DFT results

crystal	symmetry	functional	mixing enthalpy with respect to P-62m LiY3S3Se2 and P-62m LiY3S3Te2 [meV/atom]
hexagonal Li1 S3 Se1 Te1 Y3	#174	SCAN	-3.681